Calculated properties

| crystal | space group | case | functional | minimum optical phonon frequency ω_min at the Γ point (imaginary modes negative) [1/cm] |
|---|---|---|---|---|
| zinc-blende gallium antimonide | F-43m | uniaxial [111] strain of +1% | MACE-MPA-0 (machine-learned potential) | 196.8 |
| monoclinic hafnium germanate | P2/c | - | MACE-MPA-0 (machine-learned potential) | 93.72 |
| full-Heusler NbFe2Al | Fm-3m | +1.5% biaxial strain in the (001) plane | PET-OMat-S (machine-learned potential) | 214.1 |
| orthorhombic TaNb3As2Bi2 | Pmm2 | - | PET-OMat-S (machine-learned potential) | 47.06 |
| tetragonal KLiH2S2 | P-4m2 | at a pressure of 12 GPa | PET-OMAD-S (machine-learned potential) | -586.0 |
| orthorhombic W2MoSi6 | C222 | (100)-plane biaxial strain: +0.8% | MACE-MPA-0 (machine-learned potential) | 121.8 |
| gamma-indium monoselenide | - | (0001)-plane biaxial strain: -0.5% | PBE+D3(BJ) | 38.92 |
| orthorhombic Ba2SnTiSe6 | Pmm2 | - | PET-MAD-S 1.6 (machine-learned potential) | -55.13 |
| 4H-silicon carbide | - | uniaxial [0001] strain of -2.4% | revPBE | 193.4 |
| monoclinic Ti6C5 | C2/m | - | PET-OMAD-S (machine-learned potential) | 266.2 |
| rhombohedral magnesium metasilicate | R3c | - | rigid-ion Morse (force field) | 199.9 |
| cubic Ta4Co7Ge6 | Im-3m | - | MACE-MPA-0 (machine-learned potential) | -31.42 |